DFT results

At the r2SCAN level, AuBi2K5 [R-3m] shows a formation energy from the elements of -0.53 eV atom⁻¹.

At the r2SCAN+D3(BJ)-ATM level, AlO6Sc2Y [R3] shows a formation energy from the elements of -3.60 eV atom⁻¹.

At the r2SCAN level, GaAl5N4P2 [P3m1] shows a formation energy from the elements of -0.98 eV atom⁻¹.

At the PBEsol level, Cu2MgO5Zn2 [R3m] shows a formation energy from the elements of -1.25 eV atom⁻¹.

According to MS-PBEl, MgMoRu2 [P4/mmm] has a formation energy from the elements of -0.05 eV atom⁻¹.

According to r2SCAN+SOC, Hf2NSn MAX phase [P6_3/mmc] has a formation energy from the elements of -1.09 eV atom⁻¹.

At the RPA@r2SCAN level, NiAl2 [Fm-3m] shows a formation energy from the elements of -0.42 eV atom⁻¹.

At the HSE06 level, SrHfNbVO8 [Cm] shows a formation energy from the elements of -2.99 eV atom⁻¹.

At the PET-OMAD-S (machine-learned potential) level, Al4SnSb2Te [I-42m] shows a formation energy from the elements of -0.10 eV atom⁻¹.

At the HSE06+D3(BJ) level, BiS4Sb3Te2 [Pm] shows a formation energy from the elements of -0.24 eV atom⁻¹.

According to PET-MAD-S 1.6 (machine-learned potential), Bi2ClInTe4 [C2/m] has a formation energy from the elements of -0.44 eV atom⁻¹.

According to r2SCAN, LiNaS4V2 [P-3m1] has a formation energy from the elements of -1.29 eV atom⁻¹.

According to r2SCAN, Cl6Ge2Pb [C2/m] has a formation energy from the elements of -1.03 eV atom⁻¹.

At the HSE06 level, GaInTiZn [Pmmm] shows a formation energy from the elements of -0.25 eV atom⁻¹.

According to PET-OMAD-S (machine-learned potential), KCuInGaTe4 [I-4] has a formation energy from the elements of -0.31 eV atom⁻¹.

According to optB88-vdW, Pd3Sn [Pmmn] (remark: doubtful: it includes the strain energy of another functional's geometry) has a formation energy from the elements of -0.30 eV atom⁻¹.